| Compound | Symmetry | System | Theory | Remark | Result | experiment |
|---|---|---|---|---|---|---|
| hexagonal MoPI | P6₃mc | - | LDA | doubtful: it includes the strain energy of another functional's geometry | formation energy -0.20 eV per atom | - |
| orthorhombic SnGeSe₂ | Pmc2₁ | nanosheet, 1L | rev-vdW-DF2 | - | mean distance to the nearest neighbour 2.625 Å; height between the outermost atoms 2.702 Å; lattice constant a 4.093 Å; lattice constant b 4.380 Å | - |
| monoclinic GaAl₃K₂Rb₂H₁₆ | C2/m | - | PBEsol | - | electron effective mass 0.39 electron masses | - |
| ZrMoP | P-62m | (10-10) surface, 6.0 Å film | PBEsol | - | surface energy 2.46 J/m² | - |
| Sn2S3Se | Cm | sheet, 4 layers | PBE+D3 | doubtful | hole mass (harmonic mean over directions) 0.465 m_e | - |
| (110)-oriented cubic lanthanum(III) hydride surface | Fm3̄m | 7.8-Å-thick slab | PBEsol | - | ionization energy 2.76 eV | - |
| monoclinic niobium tungsten molybdenum sulfide NbW₂MoS₈ | Cm | - | PBE+D3(BJ) | - | formation energy -1.01 eV per atom | - |
| SnGe7 | P3m1 | neutral Ge vacancy (site 1 of 7), 32-atom cell, Sn-rich | PBEsol | - | formation energy 2.15 eV | - |
| carbon | - | substitutional P atom (P_C) in a sheet, 3.12% P doping | PBE | - | theoretical widest gap near the Fermi level 0.423 eV; theoretical gap between filled and empty levels 0.184 eV | - |
| monoclinic Cd₃Zn₂S₃Se₂ | Cm | - | PBE | - | electron effective mass 0.10 electron masses | - |
| orthorhombic tin germanide SnGe₅ | Imm2 | - | PBEsol | - | formation energy 0.02 eV per atom | - |
| HfZrSi2O8 | I-4m2 | - | LDA | - | lattice constant a 6.544 Å; lattice constant c 5.930 Å | - |
| HgSnNP | P3m1 | - | PET-MAD-S 1.6 (machine-learned potential) | - | formation energy 0.45 eV per atom | - |
| rhombohedral yttrium lutetium oxide Y₃LuO₆ | R3 | substitutional Ba on the Y site (Ba_Y) (site 1 of 3), 1 out of 9 | PBE | - | largest spin moment on one atom 0.159 μB | - |
| 6H-ZnS | P63mc | - | TPSS | - | theoretical widest gap near the Fermi level 2.371 eV; theoretical gap between filled and empty levels 2.371 eV | band gap 3.84 eV (6H) |
| orthorhombic niobium molybdenum selenide NbMo₃Se₈ | Pmm2 | - | r²SCAN+D3(BJ) | - | lattice constant a 3.345 Å; lattice constant b 12.86 Å; lattice constant c 5.794 Å | - |
| cubic manganese cobalt telluride MnCoTe | F4̄3m | substitutional Ni on the Co site (Ni_Co), 1 out of 8 | PET-OMat-S (machine-learned potential) | - | substitution energy -0.04 eV | - |
| ZrAl3 | C2/m | Cd substituting for Al (site 3 of 3), 1 in 24 | PBE | - | lattice constant a 5.710 Å; lattice constant b 5.711 Å; lattice constant c 9.128 Å; mean distance from the doped site to its 12 nearest neighbours 2.960 Å; change in volume per atom 1.161 % | - |
| (100)-oriented monoclinic lanthanum yttrium oxide La₄Y₂O₉ surface | C2/m | 13.5-Å-thick slab | PBE | - | mean distance to the nearest neighbour 2.293 Å; distance between the film's outermost nuclei 12.83 Å; shortest distance between two atoms 2.140 Å | - |
| TaWN2 | P3m1 | (11-20) surface, 9.2 Å film | MACE-MPA-0 (machine-learned potential) | - | surface energy 0.99 J/m² | - |
| tetragonal cesium lead iodide dibromide | P4/mmm | - | LDA | doubtful: it includes the strain energy of another functional's geometry | energy of mixing from CsPbBr3 and CsPbI3 in the Pm-3m structure 3.715 meV/atom | - |
| Pd3Pt2NiSi3 | Pm | - | MACE-MPA-0 (machine-learned potential) | - | shear modulus (Hill average) 49.87 GPa; Young's modulus (Hill average) 137.2 GPa; highest zone-centre vibration of the computed cell 377.7 cm⁻¹; Poisson's ratio (Hill average) 0.376; longitudinal speed of sound in a polycrystal 4.724 km/s; transverse speed of sound in a polycrystal 2.108 km/s | - |
| Si7C | P-43m | neutral Si vacancy (next to 1 C), 32-atom cell | SCAN | - | density of states within about 0.4 eV of the Fermi level 0.190 states/eV per atom | - |
| trigonal AlGa₃N₃P | P3m1 | substitutional O on the N site (O_N) (next to 1 Al and 3 Ga), 1 out of 12 | PBEsol | - | lattice constant a 3.331 Å; lattice constant c 10.97 Å; mean distance from the doped site to its 4 nearest neighbours 2.049 Å; change in volume per atom 1.257 % | - |
| (110)-oriented zinc-blende cadmium(II) sulfide surface | F4̄3m | 6.3-Å-thick slab | SCAN | doubtful: it includes the strain energy of another functional's geometry | surface energy 0.50 J/m² | - |
| cubic aluminum gallium phosphide Al₃GaP₄ | P4̄3m | - | HSEsol | doubtful: it includes the strain energy of another functional's geometry | energy of mixing from GaP and AlP in the F-43m structure 2.472 meV/atom | - |
| WP | - | (100) film, about 9 Å thick, with Sb for the outermost P | PBE | - | mean distance to the nearest neighbour 2.531 Å; height between the outermost atoms 9.036 Å; distance from a replaced site to the nearest atom of the rest of the film 2.926 Å | - |
| Pd | Fm-3m | (110) surface, 6.8 Å film | PBEsol | - | work function 4.84 eV | work function 5.07 eV (single crystal, (110) face, recommended from several methods) |
| Zr2SSe2Te | P3m1 | Bi substituting for Se (site 4 of 4), 1 in 12 | r²SCAN+SOC | doubtful | density of states within about 0.4 eV of the Fermi level 0.338 states/eV per atom | - |
| trigonal TaWMo intermetallic | P3m1 | neutral vacant Mo site (Va_Mo), 27-atom cell, μi = μi(pure element) | PET-OMat-S (machine-learned potential) | - | formation energy 3.93 eV | - |
| monoclinic CoFeP₂S₆ | C2 | nanosheet, 1L | rev-vdW-DF2 | - | electron affinity 5.19 eV | - |
| Janus SnSSe | - | nanosheet, 2 monolayers | PBEsol+D3 | doubtful | ionization energy 6.32 eV | - |